With r2SCAN + spin-orbit coupling, we obtain for holes in Y2ZnO4 (space group C2/m) a Seebeck coefficient S at T = 600 K and doping concentration 1e+18 cm⁻³ of 691 uV/K, a Seebeck coefficient S at T = 600 K and doping concentration 1e+19 cm⁻³ of 493 uV/K, a Seebeck coefficient S at T = 600 K and doping concentration 1e+20 cm⁻³ of 298 uV/K and a Seebeck coefficient S at T = 600 K and doping concentration 1e+21 cm⁻³ of 126 uV/K.
With r2SCAN, we obtain for Ba7Sn(BO3)6 (space group R-3) a 1D u_rms(Ba) at 298 K of 0.099 Å, a 1D u_rms(Sn) at 298 K of 0.072 Å, a 1D u_rms(B) at 298 K of 0.089 Å and a 1D u_rms(O) at 298 K of 0.107 Å.
With HSE06 + spin-orbit coupling, we obtain for holes in BiGa2BO6 (space group C2/c) a Seebeck coefficient S at T = 300 K and doping concentration 1e+18 cm⁻³ of 634 uV/K, a Seebeck coefficient S at T = 300 K and doping concentration 1e+19 cm⁻³ of 436 uV/K, a Seebeck coefficient S at T = 300 K and doping concentration 1e+20 cm⁻³ of 242 uV/K and a Seebeck coefficient S at T = 300 K and doping concentration 1e+21 cm⁻³ of 82 uV/K.
Calculations on Ca4Hf4O11 (space group Pm) with r2SCAN yield a max. EO coefficient r_ij of 8.83 pm/V, a maximum n³r of 109 pm/V and a max. EO figure of merit n³r/ε_r (ε_r parallel to the field) of 3.42 pm/V.
Calculations on FePO4 (space group Cmcm) (at 300 K) with r2SCAN+U yield a cutoff frequency for 50% of the phonon heat transport of 90 cm^-1 and a cutoff frequency for 90% of the phonon heat transport of 231 cm^-1.
Calculations on Ca3TeO6 (space group P21/c) with r2SCAN yield a low-frequency dielectric constant of 14.
With r2SCAN+U, we obtain for GaVO3 (space group Cmcm) (at 600 K) an a-axis lattice thermal conductivity of 13 W/m·K, a LTC along the b-axis of 5.9 W/m·K and a lattice thermal conductivity along the c axis of 8.3 W/m·K.
With r2SCAN, we obtain for Ca(HSeO3)2·H2O (space group P-1) (at 300 K) a phonon frequency below which 50% of the heat is carried for a grain size of 100 nm of 47 cm^-1 and a phonon frequency below which 90% of the heat is carried for a grain size of 100 nm of 119 cm^-1.
With r2SCAN + spin-orbit coupling, we obtain for electrons in BaCu2P2S6 (space group P-1) a maximum power factor divided by relaxation time at 300 K of 13 ×10¹⁰ W/(m K² s), a maximum power factor divided by relaxation time at 600 K of 30 ×10¹⁰ W/(m K² s) and a maximum power factor divided by relaxation time at 900 K of 40 ×10¹⁰ W/(m K² s).
With HSE06 + spin-orbit coupling, we obtain for holes in ZnInGaSe2S2 (space group P1) a Seebeck coefficient S at T = 900 K and doping concentration 1e+18 cm⁻³ of 736 uV/K, a Seebeck coefficient S at T = 900 K and doping concentration 1e+19 cm⁻³ of 538 uV/K, a Seebeck coefficient S at T = 900 K and doping concentration 1e+20 cm⁻³ of 343 uV/K and a Seebeck coefficient S at T = 900 K and doping concentration 1e+21 cm⁻³ of 167 uV/K.
With HSE06 + spin-orbit coupling, we obtain for electrons in In4GeSb2Te (space group I-42m) a maximum power factor divided by relaxation time at 600 K with a Seebeck coefficient magnitude of at least 100 μV/K of 1.6 ×10¹⁰ W/(m K² s).
Calculations on In2SeS (space group P3m1) with r2SCAN (remark: signs depend on the cell's orientation) yield a frequency-doubling coefficient d33 of 99.2 pm/V, a frequency-doubling coefficient d22 of -30.4 pm/V and a frequency-doubling coefficient d31 of -18.9 pm/V.
Calculations on LaSnF7 (space group P21) with HSE06 yield a high-frequency dielectric constant ε_∞ of 2.09, an optical refractive index of 1.44, an optical anisotropy Δn of 0.009, a sub-bandgap reflectance of 0.033 and an α_e of 9.60 Å³ per formula unit.
With r2SCAN+U, we obtain for SrCaFe(PO4)2 (space group P-1) (at 300 K) a heat-carrier mean free path (median) of 17 nm, a median velocity of the phonons responsible for heat conduction of 2.9 km/s and a thermal-conductivity-weighted median phonon lifetime of 5.7 ps.
Calculations on Ba2MgIrO6 (space group Fm-3m) (at 600 K) with r2SCAN yield a cutoff frequency for 50% of the phonon heat transport of 71 cm^-1 and a cutoff frequency for 90% of the phonon heat transport of 177 cm^-1.
With r2SCAN, we obtain for MnFe3Si8 (space group P4/mmm) a dν/dP of the highest-wavenumber mode of 4.0 cm-1/GPa, a Grüneisen parameter of the highest-frequency mode of 1.39, a lowest mode Grüneisen constant from 50 cm-1 upwards of -0.5 and an incompressibility of 191 GPa.
Calculations on Ba3Ca2Si2N6 (space group C2/c) (at 600 K) with r2SCAN yield an a-axis lattice thermal conductivity of 1.6 W/m·K, a LTC along the b-axis of 1.4 W/m·K and a lattice thermal conductivity along the c axis of 1.5 W/m·K.
With r2SCAN+U, we obtain for BiNi2ScO6 (space group R3) (at 600 K) a phonon frequency below which 50% of the heat is carried for a grain size of 100 nm of 72 cm^-1 and a phonon frequency below which 90% of the heat is carried for a grain size of 100 nm of 201 cm^-1.
With HSE06 + spin-orbit coupling, we obtain for electrons in CaMg2N2 (space group P-3m1) a maximum power factor divided by relaxation time at 300 K of 9.6 ×10¹⁰ W/(m K² s), a maximum power factor divided by relaxation time at 600 K of 33 ×10¹⁰ W/(m K² s) and a maximum power factor divided by relaxation time at 900 K of 62 ×10¹⁰ W/(m K² s).
With r2SCAN, we obtain for Ba2V2Te2O11 (space group P21/m) a low-frequency dielectric constant of 16.
With r2SCAN, we obtain for alpha-Bi2B8O15 (remark: without LO-TO splitting) a highest-frequency Γ mode without LO–TO splitting of 1555 cm^-1.
With r2SCAN, we obtain for Pr(SO4)Cl (space group P21/c) (at 300 K) a phonon frequency below which 50% of the heat is carried for a grain size of 100 nm of 54 cm^-1 and a phonon frequency below which 90% of the heat is carried for a grain size of 100 nm of 215 cm^-1.
Calculations on Ga2Te5 (space group Cmc21) (at 300 K) with r2SCAN+rVV10 yield a phonon frequency below which 50% of the heat is carried for a grain size of 100 nm of 41 cm^-1 and a phonon frequency below which 90% of the heat is carried for a grain size of 100 nm of 95 cm^-1.
Calculations on electrons in Ba3HfSn2O9 (space group P-3m1) with r2SCAN + spin-orbit coupling yield a Seebeck coefficient S at T = 600 K and doping concentration 1e+18 cm⁻³ of -438 uV/K, a Seebeck coefficient S at T = 600 K and doping concentration 1e+19 cm⁻³ of -245 uV/K and a Seebeck coefficient S at T = 600 K and doping concentration 1e+20 cm⁻³ of -89 uV/K.